Calculated properties

Crystal; Symmetry; Case; Functional; Surface energy per unit area [J m-2]
Ru2IrCuAl2; P4/mmm; (110) surface, 8.4 Å film; GGA-PBEsol; 2.26
Sr2SbBr(1 0 1) surface; I41/amd, No. 141; 5.8 Å film; PET-MAD-S 1.6 (machine-learned potential); 0.37
Au2YbSi2(1 0 0) surface; I4/mmm, No. 139; 8.5 Å film; r²SCAN; 1.10
CaCs2I4(1 0 0) surface; I4/mmm, No. 139; 12.1 Å film; SevenNet-0 (machine-learned potential); 0.05